Simulation summary

When W–O bond cleavage in WO₂(OH)-OWO₂OH (a cluster model of WO₃) by HCl in aqueous solution (3 further explicit waters, etchant at 1 mol/L, its parts already together, a path on which the metal first binds the new group) is calculated with ωB97M-V/C-PCM//B3LYP-D4 (remark: this method missed its lab check; no saddle was found, so a constrained structure stands in for it; in ωB97M-V/SMD it lies below a neighboring minimum, so is no barrier from that side; includes the metal's uptake of water; the metal may hold too few waters; forms with a further bridge, which can be much lower, were left out), the Gibbs free energy of TS3 (W-O bond cleavage) relative to the separated reactants at 25 °C is -18.2 kJ mol⁻¹. When the aqueous cleavage of the Si-O bond of Si(OH)3-OH by NH2OH (by its O) (3 further explicit waters, etchant at 1 mol/L, associative path) is calculated with DLPNO-CCSD(T)/CBS//B3LYP-D4 plus ωB97M-V/SMD solvation (remark: this method missed its lab check; in ωB97M-V/SMD it lies below a neighboring minimum, so is no barrier from that side), the Gibbs free energy of TS3 (Si-O bond cleavage) relative to the separated reactants at 25 °C is 73.2 kJ mol⁻¹. We ran ωB97M-V/SMD//B3LYP-D4 on aqueous-phase hydrolysis by H2O of the Si–N bond of the SiO_xN_y model cluster Si(OSiH₃)₂(NH₂)-NHSiH₃ (3 further explicit waters, in pure water, associative path) (remark: this method missed its lab check; in ωB97M-V/SMD it lies below a neighboring minimum, so is no barrier from that side) and found that its Gibbs free energy of TS3 (Si-N bond cleavage) relative to the separated reactants at 25 °C is 17.8 kJ mol⁻¹. We ran ωB97M-V/C-PCM//B3LYP-D4 on the aqueous hydrolysis of the Si-N bond of Si(NHSiH₃)₂F-NHSiH₃ (Si3N4 cluster model) assisted by F⁻ (3 further explicit waters, etchant at 1 mol/L, associative path) (remark: this method missed its lab check; in ωB97M-V/SMD it lies below a neighboring minimum, so is no barrier from that side) and found that its Gibbs free energy of TS3 (Si-N bond cleavage) relative to the separated reactants at 25 °C is 22.0 kJ mol⁻¹. When acid hydrolysis of the Si–N bond in the silicon nitride cluster model SiF₃-NH₂ by H₃O⁺ in aqueous solution (3 further explicit waters, etchant at 1 mol/L, associative path) is calculated with r²SCAN-D4/SMD//B3LYP-D4 (remark: this method missed its lab check; a structure keeps a stray imaginary mode; probably too high, as the hydronium must stay beside the bond), the relative Gibbs energy of the third transition state (hydrogen transfer, 25 °C, separated reactants = 0) is -23.0 kJ mol⁻¹. We ran r²SCAN-D4/SMD//B3LYP-D4 on the aqueous cleavage of the Si-N bond of Si(OH)3-NHSiH3 (a cluster model of silicon nitride) by NH2O⁻ (3 further explicit waters, etchant at 1 mol/L, associative path) (remark: this method missed its lab check; in ωB97M-V/SMD it lies below a neighboring minimum, so is no barrier from that side) and found that its ΔG‡ for Si-N cleavage with H transfer via TS3 measured from the separated reactants at 25 °C is 21.1 kJ mol⁻¹. When the aqueous cleavage of the Si-O bond of SiF3-OSi(OH)F2 (a cluster model of SiO2) by HF (3 further explicit waters, etchant at 1 mol/L, associative path) is calculated with LC-ωPBE-D3(BJ)/SMD//B3LYP-D4 (remark: this method missed its lab check; in ωB97M-V/SMD it lies below a neighboring minimum, so is no barrier from that side), the relative Gibbs energy of the third transition state (hydrogen transfer, 25 °C, separated reactants = 0) is -4.5 kJ mol⁻¹. When the aqueous cleavage of the Ge-O bond of GeF3-OSiH3 (a cluster model of SiGe's oxide) by H2O2 (keeping its O-O bond) (3 further explicit waters, etchant at 1 mol/L, associative path) is calculated with r²SCAN-D4/SMD//B3LYP-D4 (remark: this method missed its lab check; in ωB97M-V/SMD it lies below a neighboring minimum, so is no barrier from that side), the relative Gibbs energy of the third transition state (hydrogen transfer, 25 °C, separated reactants = 0) is -35.4 kJ mol⁻¹.